compound; system; method; remark; transition level above valence band of amorphous In2O3 (+1/-1) [eV]
interstitial hydrogen near the interface between amorphous HfO2 and the underlying amorphous In2O3; depth of 1.7 Å in amorphous In2O3 from interface 2, 1 O neighbor(s) in charge state +1, 2 In neighbor(s) in charge state -1; TASK; "one site in one model; one charge is only metastable; the same calculation in HSE06 missed its lab check"; 3.35